crystal, space group, system, method, remark, result
monoclinic FrAg2CuTeS, No. 8, -, LAK, doubtful: it includes the strain energy of another functional's geometry, energy of mixing from FrAg2CuTe2 and FrAg2CuS2 in the C2/m structure 5.035 meV/atom
rhombohedral Pb2TaRuO6(11-20), No. 148, t_film = 8.5 Å, DFT-HSE06, -, ionization energy 5.68 eV